According to PBEsol, Ti₄ZrHfN₆ in C2 (strained +2.25% in shear between [001] and [010]) has a density of states within about 0.4 eV of the Fermi level of 0.406 states/eV per atom, an energy relative to the unstrained cell of 2.718 meV/atom and a shear stress of 3.956 GPa.

At the rev-vdW-DF2 level, W3N8 in Cmmm (+1% biaxial strain in the (100) plane) shows a density of states within about 0.4 eV of the Fermi level of 0.608 states/eV per atom.

According to LDA, Al₉CuAg₂ in P4/mmm ((001) plane strained biaxially by +2.4%) has a density of states within about 0.4 eV of the Fermi level of 0.363 states/eV per atom.

At the PBEsol level, NbZr₄CrN₆ in P3̄m1 shows a density of states within about 0.4 eV of the Fermi level of 0.341 states/eV per atom, a spin polarisation near the Fermi level of -6.29 % and a largest spin moment on one atom of 1.909 μB.

According to rev-vdW-DF2, Al₃B₃N₅As in Amm2 has a density of states within about 0.4 eV of the Fermi level of 0.125 states/eV per atom.

According to PBE, TaZrHf₂O₈ in Amm2 (remark: doubtful: the average over energy may be far from the value at the Fermi level itself, and can even change the other way) has a density of states within about 0.4 eV of the Fermi level of 0.326 states/eV per atom.

Measurements on unstrained HgMn (Pm-3m) find an ordered moment of 3.7 μB (powder, for Mn, neutron diffraction). According to PBE, CsCl-type HgMn ((111) plane strained biaxially by +1.5%) has a density of states within about 0.4 eV of the Fermi level of 0.619 states/eV per atom, a largest spin moment on one atom of 3.855 μB, an energy relative to the unstrained cell of 3.765 meV/atom and a mean in-plane stress, positive in tension of 2.332 GPa.

According to PBEsol, Ge₂Si₉C in P3m1 ((0001) plane strained biaxially by +0.8%) has a density of states within about 0.4 eV of the Fermi level of 0.086 states/eV per atom, an energy relative to the unstrained cell of 1.514 meV/atom and a mean in-plane stress, positive in tension of 1.666 GPa.

According to PBE+D3(BJ), C₅Si₇ in P3m1 (6 GPa) (remark: doubtful: the k-mesh, or the interpolation on it, may be too coarse) has a density of states within about 0.4 eV of the Fermi level of 0.214 states/eV per atom.

According to PBEsol, Pd₃Co₁₁ in P3m1 (+2.4% equibiaxial strain in (0001), other strain components zero) has a density of states within about 0.4 eV of the Fermi level of 0.968 states/eV per atom, a spin polarisation near the Fermi level of -65.36 %, a largest spin moment on one atom of 1.901 μB and a mean in-plane stress, positive in tension of 11.31 GPa.

At the PBE level, CoRuSi in Pm shows a density of states within about 0.4 eV of the Fermi level of 0.903 states/eV per atom.

At the PBE level, SnRuSr₂O₆ in P4/mbm shows a density of states within about 0.4 eV of the Fermi level of 0.276 states/eV per atom, a spin polarisation near the Fermi level of -47.08 % and a largest spin moment on one atom of 1.334 μB.